First-principles data

crystal & space group & case & method & remark & result \\
\hline
Pt$_2$PdF$_9$ & C2 & (101) slab, PtF$_2$ termination above F, from the bulk band edges & HSE06 & - & CBM depth below vacuum 7.53 eV \\
TmMgGa & P-62m & (10-10) surface, ending in Mg over Ga & r2SCAN & - & E$_{vac}$ − E$_F$ 3.95 eV \\
MgCd7O8 & P3m1 & interstitial H & r²SCAN with HSE06 band edges & - & (1+/0) CTL above the VBM 1.44 eV; (1+/0) CTL below the CBM 0.02 eV \\
Ba3InSe4Cl & I4/mcm & (112) surface, ending in half a plane of In2Cl2 over Se, from the bulk band edges & HSE06 & - & valence band maximum below the vacuum level 5.99 eV \\
RuY$_3$I$_3$ & P2$_1$/m & - & r²SCAN+rVV10 & - & density of states at the Fermi level with spin-orbit coupling 0.27 per eV per atom \\
CuNbF6 & Fm-3m & (110) surface, ending in 2 F over CuNbF2 & r2SCAN & - & tensile surface stress τ averaged over in-plane directions 0.7 N/m \\
monoclinic ZrO$_2$ & P2$_1$/c & C-on-O substitution next to a Mg-on-Zr substitution (C$_{\mathrm{O}}$–Mg$_{\mathrm{Zr}}$) & HSE06 & the host may rearrange around C_O–Mg_Zr(+6); C_O–Mg_Zr(+6) may not be converged; C_O(+6) may not be converged; the host may rearrange around Mg_Zr(+2) & pairing energy for Fermi level at the host's own trapped hole's level (positive = bound) 1.10 eV \\
HfZrO4 & Pc & Al on Zr's site next to Y on Hf's site, an ordered alloy & HSE06 & the host may rearrange around Al_Zr–Y_Hf(+1); the host may rearrange around Al_Zr(+1) & pairing energy for Al$_{\mathrm{Zr}}^{1+}$ + Y$_{\mathrm{Hf}}^{0}$ ⇌ (Al$_{\mathrm{Zr}}$–Y$_{\mathrm{Hf}}$)$^{1+}$ (positive = bound) 1.35 eV \\
Sr$_3$GeO$_5$ & P4/ncc & H in an interstitial position (H$_{\mathrm{i}}$) & DD-RSH-CAM & - & (1+/1-) CTL above the VBM 4.89 eV; (1+/1-) CTL below the CBM 1.42 eV \\
NbNi4Rh & F-43m & (111) surface, ending in 3 Ni over Nb & r2SCAN & - & E$_{vac}$ − E$_F$ 4.85 eV \\
Si2N2O & Cmc21 & P on Si's site next to interstitial H & HSE06 & - & pairing energy for P$_{\mathrm{Si}}^{1+}$ + H$_{\mathrm{i}}^{1-}$ ⇌ (P$_{\mathrm{Si}}$–H$_{\mathrm{i}}$)$^{0}$ (positive = bound) 1.46 eV; pairing energy for P$_{\mathrm{Si}}^{1-}$ + H$_{\mathrm{i}}^{1-}$ ⇌ (P$_{\mathrm{Si}}$–H$_{\mathrm{i}}$)$^{2-}$ (positive = bound) 0.33 eV \\
Zn$_3$Ag$_2$F$_8$ & C2/m & missing Ag atom (v$_{\mathrm{Ag}}$), in the growth that favours it most & r²SCAN with HSE06 band edges & further charges may be stable; Its formation energy is below zero at every Fermi level, so either the crystal takes up this defect in bulk, or a competing phase that would limit it isn't listed & energy of formation for net charge 0 with the electron chemical potential at the VBM -0.16 eV; energy of formation for net charge -1 with the electron chemical potential at the VBM 1.81 eV \\
Zn$_5$SeS$_4$ & I$\bar{4}$m2 & (001) slab, half a plane of Zn termination above Se, from the bulk band edges & HSE06 & - & CBM depth below vacuum 2.98 eV \\
SrCa3Sn2 & Pmc21 & (010) surface, ending in Sr over Sn, from the bulk band edges & HSE06 & - & valence band maximum below the vacuum level 2.51 eV \\
(Sb$_x$Bi$_{1-x}$)$_2$Se$_3$ (x = 0.25) & Pnma & random substitutional alloy & HSE06 & - & calculated band gap bowing parameter 0.20 eV \\
AgAsSeS & Pm & (001) surface, ending in Ag over S and, on the other side, ending in Se over As & r2SCAN & - & averaged surface energy E$_{surf}$ 0.27 J/m^2; mean tensile surface stress averaged over in-plane directions -0.1 N/m \\